Simulation summary

At the LDA level, Ca2LaSc (P4mm, no. 99) (using the Ca2LaY cell parameters) shows a mean density of states in a window of roughly ±0.2 eV centred on EF of 1.352 states/eV per atom and an average band velocity magnitude at EF of 1.457 10⁵ m/s.

According to PBEsol, Cd2MnS3 (P63mc) (+3% biaxial strain in the (11-20) plane) (remark: not the ground state) has a maximum spin magnetic moment on a single atom of 4.279 μB, a strain energy Es of 10.90 meV/atom and a ⟨σ∥⟩ (tension positive) of 2.547 GPa.

According to PET-OMat-S (machine-learned potential), B2 CoFe (-2% equibiaxial strain in (111)) has a strain energy Es of 11.13 meV/atom and a ⟨σ∥⟩ (tension positive) of -7.899 GPa.

At the PBEsol level, Mg3SSe2 (P3m1, no. 156) shows a bulk modulus of 50 GPa.